Calculated properties

* Li2IrF [R-3m]: DFT-PBEsol electrical resistivity of a square nanowire 8 nm wide at 300 K 15.0 μΩ-cm
* alpha-Pt2Si: DFT-PBEsol electrical resistivity of a square nanowire 8 nm wide at 300 K 11.2 μΩ-cm
* ScVC2 [P-6m2]: DFT-PBEsol electrical resistivity of a square nanowire 8 nm wide at 300 K 22.4 μΩ-cm
* CaRuGe [P4/nmm]: DFT-PBEsol electrical resistivity of a square nanowire 8 nm wide at 300 K 61.3 μΩ-cm
* RhHgCd [P4/mmm]: DFT-PBEsol electrical resistivity of a square nanowire 8 nm wide at 300 K 18.0 μΩ-cm
* YbNiPF [P4/nmm]: DFT-PBEsol electrical resistivity of a square nanowire 8 nm wide at 300 K 29.0 μΩ-cm
* CuIn [P6/mmm]: DFT-PBEsol electrical resistivity of a square nanowire 8 nm wide at 300 K 17.1 μΩ-cm
* LiPtAuIn4 [P4/mmm]: DFT-PBEsol electrical resistivity of a square nanowire 8 nm wide at 300 K 24.0 μΩ-cm